Calculated properties

AlGaN2 (P3m1, No. 156), (0001) biaxial strain, ε = -1%
functional: PET-OMat-S (machine-learned potential)
lowest optical phonon at the zone centre (negative if imaginary): 181.7 cm⁻¹

indium metal (In) (R-3m, No. 166)
functional: MACE-MPA-0 (machine-learned potential)
lowest optical phonon at the zone centre (negative if imaginary): 15.27 cm⁻¹

Zn4SSe2Te (P3m1, No. 156)
functional: LDA
lowest optical phonon at the zone centre (negative if imaginary): 34.87 cm⁻¹

Ge3Si (R3m, No. 160)
functional: r2SCAN
lowest optical phonon at the zone centre (negative if imaginary): 74.08 cm⁻¹

thorium titanate (ThTi2O6) (C2/c, No. 15)
functional: PBEsol
lowest optical phonon at the zone centre (negative if imaginary): 81.51 cm⁻¹
mean electronic relative permittivity: 5.775
long-wavelength refractive index (mean over directions): 2.403

Pb3Si5 (Amm2)
functional: LDA
lowest optical phonon at the zone centre (negative if imaginary): 17.51 cm⁻¹

Hg2CdMg2Se5 (I-4m2, No. 119)
functional: MACE-MPA-0 (machine-learned potential)
lowest optical phonon at the zone centre (negative if imaginary): 21.57 cm⁻¹

CuAu-ordered Ga2PAs, (001) biaxial strain, ε = -2%
functional: PBE
lowest optical phonon at the zone centre (negative if imaginary): 83.06 cm⁻¹

SnNaO3 (P4mm, No. 99)
functional: SevenNet-0 (machine-learned potential)
lowest optical phonon at the zone centre (negative if imaginary): 31.52 cm⁻¹

cadmium dichloride (CdCl2) (R-3m, No. 166), [11-20] axis strained uniaxially by +2%
functional: PBE+D3(BJ)
lowest optical phonon at the zone centre (negative if imaginary): 124.5 cm⁻¹
mean electronic relative permittivity: 3.468
long-wavelength refractive index (mean over directions): 1.862
measured: unstrained CdCl2 (R-3m): refractive index = 1.714 (at 589 nm, least principal value)

GaLuPAs (Pmm2, No. 25), (010) biaxial strain, ε = +0.8%
functional: PET-OMat-S (machine-learned potential)
lowest optical phonon at the zone centre (negative if imaginary): 57.99 cm⁻¹

sobolevskite (BiPd), in the PdTe lattice
functional: PBEsol
lowest optical phonon at the zone centre (negative if imaginary): 103.6 cm⁻¹

BaSrZr2O6 (Amm2)
functional: SevenNet-0 (machine-learned potential)
lowest optical phonon at the zone centre (negative if imaginary): -32.56 cm⁻¹

Ni4CdZnO8 (F-43m, No. 216)
functional: MACE-MPA-0 (machine-learned potential)
lowest optical phonon at the zone centre (negative if imaginary): -135.1 cm⁻¹

PtSnSe4 (P-3m1, No. 164)
functional: rVV10
lowest optical phonon at the zone centre (negative if imaginary): 27.55 cm⁻¹

InAuCu2 (F-43m, No. 216), at 12 GPa
functional: PBEsol
lowest optical phonon at the zone centre (negative if imaginary): 128.3 cm⁻¹

WMoS4, sheet, +1.6% uniaxial strain along a shortest lattice vector
functional: PET-OMat-S+D3(BJ) (machine-learned potential)
lowest optical phonon at the zone centre (negative if imaginary): 145.2 cm⁻¹

Zn2TeSe (P3m1, No. 156)
functional: Stillinger-Weber (force field)
lowest optical phonon at the zone centre (negative if imaginary): 44.22 cm⁻¹

InBNSb (P3m1, No. 156), (0001) biaxial strain, ε = +2.4%
functional: PET-MAD-S 1.6 (machine-learned potential)
lowest optical phonon at the zone centre (negative if imaginary): 70.76 cm⁻¹

Zn2Be2STe3 (Cm, No. 8)
functional: PET-OMAD-S (machine-learned potential)
lowest optical phonon at the zone centre (negative if imaginary): 48.98 cm⁻¹

ScIn5N6 (P31m, No. 157)
functional: PET-OMat-S+D3(BJ) (machine-learned potential)
lowest optical phonon at the zone centre (negative if imaginary): 94.40 cm⁻¹

Pb3SSe2 (P-3m1, No. 164)
functional: LDA
lowest optical phonon at the zone centre (negative if imaginary): 39.98 cm⁻¹

PbZrO3 (P4mm)
functional: MACE-MPA-0 (machine-learned potential)
lowest optical phonon at the zone centre (negative if imaginary): -59.26 cm⁻¹

δ-tungsten mononitride, (0001) biaxial strain, ε = +2%
functional: PBE
lowest optical phonon at the zone centre (negative if imaginary): 424.1 cm⁻¹